{"formula": "NaEuBO3", "sg": "P63/m", "xc": "DFT (r2SCAN)", "volume [Å³ per atom]": 12.4}